Calculated properties

Compound & Symmetry & System & Method & Remark & Result \\
\hline
Mn$_4$NiO$_8$ & C2/m & (31$\bar{2}$) surface, terminated by O over O and Mn & r2SCAN+U & - & sphere-integrated magnetic moment of the topmost manganese atoms 3.34 Bohr magnetons; sphere-integrated magnetic moment of the topmost nickel atoms 1.61 Bohr magnetons \\
clinopyroxene FeCaGe$_2$O$_6$ & - & (010) surface, terminated by 2 O over Ca & r2SCAN+U & - & sphere-integrated magnetic moment of the topmost iron atoms 3.30 Bohr magnetons \\
YbS$_2$ & P$\bar{1}$ & (120) surface, terminated by 2 S over 5 S & DFT (r2SCAN) & - & sphere-integrated magnetic moment of the topmost ytterbium atoms 0.54 Bohr magnetons \\
perovskite PdEuH$_3$ & - & (110) surface, terminated by half a plane of H over EuPdH & DFT (r2SCAN) & - & sphere-integrated magnetic moment of the topmost europium atoms 6.70 Bohr magnetons \\
UAgBa$_3$S$_6$ & R$\bar{3}$c & (01$\bar{1}$2) surface, terminated by half a plane of BaAg over S & r2SCAN+rVV10 & - & sphere-integrated magnetic moment of the topmost uranium atoms 1.17 Bohr magnetons \\
Ti$_2$AlO$_5$ & Cmcm & (001) surface, terminated by Ti over O & DFT (r2SCAN) & - & sphere-integrated magnetic moment of the topmost titanium atoms 0.31 Bohr magnetons \\
FeB$_2$O$_4$ & P$\bar{1}$ & (001) surface, terminated by O over B & r2SCAN+U & - & sphere-integrated magnetic moment of the topmost iron atoms 3.39 Bohr magnetons \\
VCa$_5$O$_6$ & C2/m & (131) surface, terminated by VCa5O6 over VCa5O6 & r2SCAN+U & - & sphere-integrated magnetic moment of the topmost vanadium atoms 2.22 Bohr magnetons \\
IrMg$_3$O$_6$ & R$\bar{3}$ & (11$\bar{2}$0) surface, terminated by half a plane of Mg over O & DFT (r2SCAN) & - & sphere-integrated magnetic moment of the topmost iridium atoms 1.06 Bohr magnetons \\
InNb$_4$Ti & Cmmm & (110) surface, terminated by half a plane of In over Nb & DFT (r2SCAN) & - & sphere-integrated magnetic moment of the topmost titanium atoms 0.78 Bohr magnetons \\
C14 V$_2$Zr & - & (10$\bar{1}$0) surface, terminated by Zr$_2$V over 2 V & DFT (r2SCAN) & - & sphere-integrated magnetic moment of the topmost vanadium atoms 1.93 Bohr magnetons \\
Tm6FeSb2 & P-62m & (10-10) surface, ending in Tm over Sb & r2SCAN+rVV10 & 4f moments left out & sphere-integrated magnetic moment of the topmost iron atoms 2.38 Bohr magnetons \\
IrRuBiBa$_3$O$_9$ & Cc & (010) surface, terminated by half a plane of Ba$_2$Bi$_2$O$_2$ over 4 O & DFT (r2SCAN) & - & sphere-integrated magnetic moment of the topmost ruthenium atoms 1.36 Bohr magnetons \\
CrNb2Se4 & C2/m & (100) surface, ending in half a plane of Cr over Se & DFT (r2SCAN) & - & sphere-integrated magnetic moment of the topmost chromium atoms 3.59 Bohr magnetons \\
MoCu$_3$La$_4$O$_{12}$ & P2$_1$/m & (001) surface, terminated by O over La$_2$MoO$_5$ & DFT (r2SCAN) & - & sphere-integrated magnetic moment of the topmost copper atoms 0.56 Bohr magnetons \\
double perovskite MnNiLa$_2$O$_6$ & P2$_1$/c & (010) surface, terminated by 2 O over La$_2$NiMnO$_2$ & r2SCAN+U & - & sphere-integrated magnetic moment of the topmost nickel atoms 1.61 Bohr magnetons; sphere-integrated magnetic moment of the topmost manganese atoms 2.61 Bohr magnetons \\
Al$_{20}$Cr$_2$Ca & Fd$\bar{3}$m & (110) surface, terminated by half a plane of CrAl over 2 Al & DFT (r2SCAN) & - & sphere-integrated magnetic moment of the topmost chromium atoms 3.40 Bohr magnetons \\
BaNiS$_2$O$_8$ & C2/m & (11$\bar{1}$) surface, terminated by half a plane of BaO$_2$ over SO & r2SCAN+U & - & sphere-integrated magnetic moment of the topmost nickel atoms 1.71 Bohr magnetons \\
MnFe(BO3)2 & P-1 & (11-1) surface, ending in 2 O over MnFeB2O2 & r2SCAN+U & - & sphere-integrated magnetic moment of the topmost iron atoms 3.86 Bohr magnetons; sphere-integrated magnetic moment of the topmost manganese atoms 3.34 Bohr magnetons \\
MnCu$_6$La$_4$S$_{10}$ & P$\bar{1}$ & (001) surface, terminated by half a plane of S over Cu & DFT (r2SCAN) & - & sphere-integrated magnetic moment of the topmost manganese atoms 4.34 Bohr magnetons \\
MgFe2O4 & Imma & (011) surface, ending in half a plane of Mg over Fe & r2SCAN+U & - & sphere-integrated magnetic moment of the topmost iron atoms 3.58 Bohr magnetons \\
MnAg$_6$F$_{12}$ & R$\bar{3}$ & (0001) surface, terminated by 3 F over 3 F and 3 Ag & DFT (r2SCAN) & - & sphere-integrated magnetic moment of the topmost manganese atoms 2.46 Bohr magnetons \\
BaMnSb2 & I4/mmm & (001) surface, ending in half a plane of Sb over Ba & r2SCAN+rVV10 & - & sphere-integrated magnetic moment of the topmost manganese atoms 4.14 Bohr magnetons \\
ThCr2Si2-type Co$_2$LaSi$_2$ & I4/mmm & (103) surface, terminated by Co over Si & DFT (r2SCAN) & - & sphere-integrated magnetic moment of the topmost cobalt atoms 1.43 Bohr magnetons \\
Tutton's salt K$_2$Fe(SO$_4$)$_2$·6H$_2$O & - & (010) surface, terminated by O over H & r2SCAN+U & - & sphere-integrated magnetic moment of the topmost iron atoms 3.49 Bohr magnetons \\
Ca2CoSbO6 & P21/c & (010) surface, ending in 2 O over Ca & r2SCAN+U & - & sphere-integrated magnetic moment of the topmost cobalt atoms 2.70 Bohr magnetons \\
V$_6$Fe$_4$Mn$_3$O$_{24}$ & P$\bar{1}$ & (001) surface, terminated by half a plane of O over Fe & r2SCAN+U & - & sphere-integrated magnetic moment of the topmost iron atoms 3.77 Bohr magnetons; sphere-integrated magnetic moment of the topmost manganese atoms 3.99 Bohr magnetons \\
FeSb2O6 & P42/mnm & (001) surface, ending in half a plane of FeO2 over SbO2 & DFT (r2SCAN) & - & sphere-integrated magnetic moment of the topmost iron atoms 3.57 Bohr magnetons \\
NiB$_4$O$_7$ & Cmcm & (100) surface, terminated by O over B & r2SCAN+U & - & sphere-integrated magnetic moment of the topmost nickel atoms 1.70 Bohr magnetons \\
ZnPtCoTi & F$\bar{4}$3m & (100) surface, terminated by half a plane of CoPt over TiZn & DFT (r2SCAN) & - & sphere-integrated magnetic moment of the topmost cobalt atoms 1.66 Bohr magnetons \\
CuAs$_2$O$_6$ & C2/c & (110) surface, terminated by O (out of AsO) over As (out of AsO) and 2 O & DFT (r2SCAN) & - & sphere-integrated magnetic moment of the topmost copper atoms 0.69 Bohr magnetons \\
Cu$_2$Ca$_3$O$_4$Br$_2$ & I4/mmm & (001) surface, terminated by Br over Ca & r2SCAN+rVV10 & - & sphere-integrated magnetic moment of the topmost copper atoms 0.49 Bohr magnetons \\